transition-state theory on ωB97M-V//r2SCAN+rVV10 run on Al₂O₃ (amorphous, bare surface), bis(ethylcyclopentadienyl)ruthenium adsorbed on a full inhibitor layer of (dimethylamino)trimethylsilane (bound by SiMe3(NMe2) → SiC4H12N* + CH3*; 0.9 per nm²), in-plane cell area 1.11 nm², pressure of the gas 10 Pa (remark: not checked against measurements; one patch of a glass that a learned potential made; with estimated vibrations) finished: log10 of the equilibrium fractional coverage by the intact molecule, ignoring reactions (250 °C) = -1.8
transition-state theory on rev-vdW-DF2//r2SCAN+rVV10 run on bare Ru(0001), tricarbonyl(trimethylenemethane)ruthenium adsorbed on a full inhibitor layer of pentanenitrile (bound by BuCN → C5H8N* + ½ H2; 2.5 per nm²), less one molecule per cell,, 1.57 nm² cell, gas at 10 Pa (remark: not checked against measurements; with estimated vibrations) finished: log10 of the equilibrium fractional coverage by the intact molecule, ignoring reactions (250 °C) = 0.0
transition-state theory on r2SCAN+rVV10 run on clean (100) surface of TiN, MoO2Cl2 adsorbed on a full inhibitor layer of CF3COOH (bound by CF3COOH → C2O2F3* + ½ H2; 5.6 per nm²), in-plane cell area 1.78 nm², pressure of the gas 10 Pa (remark: not checked against measurements; with estimated vibrations) finished: log10 of the equilibrium fractional coverage by the intact molecule, ignoring reactions (400 °C) = -11.1
transition-state theory on optB88-vdW//r2SCAN+rVV10 run on amorphous SiO2 with 4.1 OH per nm², HfCl4 adsorbed on a full inhibitor layer of (dimethylamino)trimethylsilane (bound by SiMe3(NMe2) + H* → SiC3H9* + C2H7N; 2.8 per nm²), less one molecule per cell,, 1.45 nm² cell, gas at 10 Pa (remark: not checked against measurements; one patch of a glass that a learned potential made; the slab has a lower form; with estimated vibrations) finished: log10 of the equilibrium fractional coverage by the intact molecule, ignoring reactions (250 °C) = -4.0
transition-state theory on optB88-vdW//r2SCAN+rVV10 run on clean W(110) surface, trichloro(cyclopentadienyl)hafnium adsorbed, in-plane cell area 1.13 nm², pressure of the gas 10 Pa (remark: not checked against measurements; the adsorbed molecule has a nearly broken bond) finished: log10 of the equilibrium fractional coverage by the intact molecule, ignoring reactions (250 °C) = 0.0
transition-state theory on ωB97M-V//r2SCAN+rVV10 run on NH₂/NH-terminated amorphous Si₃N₄ (4.3 NH₂/nm², 4.3 NH/nm²), CF3C2H4SH adsorbed, in-plane cell area 1.16 nm², pressure of the gas 10 Pa (remark: not checked against measurements; one patch of a glass that a learned potential made; the slab has a lower form) finished: log10 of the equilibrium fractional coverage by the intact molecule, ignoring reactions (250 °C) = -6.7
transition-state theory on rev-vdW-DF2//r2SCAN+rVV10 run on amorphous HfO2 with 6.7 OH per nm², methoxo(methyl)bis(methylcyclopentadienyl)hafnium adsorbed on a full inhibitor layer of trimethoxy(propyl)silane (bound by Si(nPr)(OMe)3 + H* → SiC5H13O2* + CH4O; 2.5 per nm²), 1.19 nm² cell, gas at 10 Pa (remark: not checked against measurements; one patch of a glass that a learned potential made; with estimated vibrations) finished: log10 of the equilibrium fractional coverage by the intact molecule, ignoring reactions (250 °C) = -8.8